When a complex of interstitial H and an O vacancy (Hᵢ–V_O) in zircon (ZrSiO₄) (charge 0, spin 1/2, about Cs symmetry, nucleus: Si with 4 O at 1.63 Å, 3.62 Å from the atom with the most spin) is calculated with r2SCAN on HSE06 geometries (remark: this charge is never the stable one), the net spin on the atom (in its Voronoi cell) is 0.007 electrons.

We ran DD-PBE0 on HSE06 geometries on Si on In's site next to a vacancy of In in zinc-blende InP (F-43m) (charge -1, spin 1/2, about C1 symmetry, nucleus: P with 4 In at 2.56 to 2.57 Å, 4.09 Å from the atom with the most spin) and found that its net spin on the atom (in its Voronoi cell) is 0.044 electrons.

When an O atom (bonded to 4 In; 3.26 Å from the defect) at interstitial H (charge -1; as H on metal; nearest metals In at 1.8 Å, Zn at 2.7 Å, In at 2.9 Å, In at 3.3 Å and Ga at 3.3 Å) in a-In–Ga–Zn–O with cation ratio In:Ga:Zn = 10:1:1 is calculated with DFT (r2SCAN) (remark: such values missed their lab check; a learned potential made the glass; the structure isn't a minimum in HSE06; usually not the lowest form at this charge), the quadrupole coupling C_Q of ¹⁷O is 2.30 MHz and the field-gradient asymmetry η is 0.73.

We ran r2SCAN+rVV10 on the reaction Ga(C2H5)3(g) → Ga(C2H5)2* + C2H5* (dissociative adsorption) at two bonded surface atoms (bare Ge and bare Ge) on otherwise H-saturated Ge(110) (1.36 nm² slab cell) (remark: not checked against measurements) and found that its adsorption energy before reaction (negative if bound) is -0.84 eV and its reaction energy (from the separated reactants to the product) is -2.18 eV.

We ran DFT (r2SCAN) on a complex of a Ga-on-Al substitution and a C-on-N substitution (GaAl–CN) in wurtzite AlN (charge -1, atom: Ga with 1 C at 1.92 Å and 3 N at 1.98 to 1.99 Å, part of the defect) and found that its Bader charge of Ga (ground state) is 1.47 e.

We ran r2SCAN+rVV10 on a free-standing (101) film of 8 cation layers cut from monoclinic (P21/c) ZrO2 (with 2 H2O taken up on each face per 42 Å² cell) (remark: not checked against measurements; sensitive to the arrangement of H; the k-mesh can miss a band edge) and found that its electron affinity (from the bulk band edge, mean of both faces) is 2.98 eV.

When a complex of interstitial O and a Ti-on-Hf substitution (Oᵢ–Ti_Hf) in monoclinic HfO₂ (charge -1, spin 1/2, about C1 symmetry, nucleus: Ti with 7 O at 1.86 to 2.52 Å, part of the defect, 3.61 Å from the atom with the most spin) is calculated with DD-PBE0 on HSE06 geometries (remark: this charge is never the stable one), the net spin on the atom (in its Voronoi cell) is -0.001 electrons.

We ran PBEsol (partly with r2SCAN force constants) + T-matrix on substitutional As (AsC) in cubic diamond (C) (q = +1) (remark: not checked against measurements; from a small supercell, whose images affect the defect strongly) and found that its lowest resonant phonon-scattering frequency (sharp or broad, from the scattering phase shifts) is 9.0 THz.